{"compound": "SnSi6C", "space_group": "P1", "method": "PBEsol+D3(BJ)", "calculated occupied-unoccupied gap [eV]": 0.000}
{"compound": "PtAgF6", "space_group": "R-3", "system": "neutral point defect H_i, 32-atom cell", "method": "r2SCAN meta-GGA", "maximum displacement of a host atom from its unrelaxed position [Å]": 0.443}
{"compound": "D0c Pt3Al", "system": "point defect Ta_Al, 1 in 8", "method": "HSE06 hybrid DFT", "energy of substitution [eV]": -0.53}
{"compound": "MgZn2O3", "space_group": "Cc", "system": "point defect N_O (site 1 of 3), 1 in 18", "method": "vdW-DF2", "total spin magnetic moment of the cell [μ_B]": 1, "largest on-site spin moment [μ_B]": 0.679}
{"compound": "isoferroplatinum (FePt3)", "experimental value": "FePt3 (disordered, Fm-3m): saturation moment per atom 1 μB (disordered by plastic deformation, 24.9 at.% Fe)", "method": "DFT-LDA", "magnetization M [μB/atom]": 1.02}
{"compound": "Ti2Nb3Ge3", "space_group": "P63/mcm", "system": "point defect Sc_Ti, 1 in 8", "method": "r2SCAN meta-GGA", "remark": "doubtful: the cells may differ in a second way, such as a distortion that only some of them made, so their differences needn't come from the stated change", "near-Fermi-level density of states (DOS, window half-width ≈ 0.4 eV) [states/eV per atom]": 0.751}
{"compound": "L10 CoPt", "system": "point defect In_Pt, 25% In", "method": "TASK", "near-Fermi-level density of states (DOS, window half-width ≈ 0.4 eV) [states/eV per atom]": 0.920, "spin polarization around the Fermi energy [%]": -77.00, "total spin magnetic moment of the cell [μ_B]": 8.803, "largest on-site spin moment [μ_B]": 2.106}
{"compound": "Ga3Al2PAs4", "space_group": "Cm", "system": "point defect Te_As (next to 1 Al and 3 Ga), 1 in 12", "method": "r2SCAN meta-GGA", "cell parameter a [Å]": 6.941, "lattice parameter b [Å]": 19.98, "cell length c [Å]": 4.049, "⟨d_NN⟩ (dopant site, 4-fold coordination) [Å]": 2.696, "relative variation of the volume per atom [%]": 2.511}
{"compound": "Ti2Sn3S6Se4", "space_group": "P3m1", "system": "point defect As_Se (site 1 of 4), 1 in 12", "method": "HSE06+D3(BJ)", "remark": "doubtful: it includes the strain energy of another functional's geometry", "energy of substitution [eV]": 1.86}
{"compound": "YPd5Si", "space_group": "P4/mmm", "system": "point defect Cu_Pd (12-fold site), 1 in 20", "method": "rMS-RPBEl", "near-Fermi-level density of states (DOS, window half-width ≈ 0.4 eV) [states/eV per atom]": 0.175}
{"compound": "Y2Mo2Ge2C", "system": "(100)-cut slab, about 9 Å thick (on the ordered crystal's own axes), with W for the outermost Mo", "method": "DFT-LDA", "WF [eV]": 3.92}
{"compound": "In3Al2PSb4", "space_group": "R3m", "system": "point defect As_Sb (site 2 of 4), 1 in 16", "method": "GGA-PBEsol", "calculated occupied-unoccupied gap [eV]": 0.000}